Simulation summary

## La7Ta8SbO8N16 (P1)
HSE06 results
density: 9.08 g/cm3
decomposition energy ΔEd (compound minus competing phases): 88 meV per atom

## YPdCu (No. 63)
r2SCAN results
ΔEf: -0.59 eV per atom

## Cs₁₀SbAsS₈Cl₄ (101) surface (No. 44)
r2SCAN results
surface formation energy: 0.14 J/m2

## TbAl4 (Imma), (305) surface
r2SCAN results
surface formation energy: 1.30 J/m2